{"compound": "eta-AuSn4", "space_group": "Ccce", "method": "TASK", "DOS within ~0.4 eV of EF [states/eV per atom]": 0.370}
{"compound": "Li2PbSnCl6", "space_group": "R3", "method": "DFT (LDA)", "direction-averaged hole mass mh (harmonic mean) [m_e]": 2.604}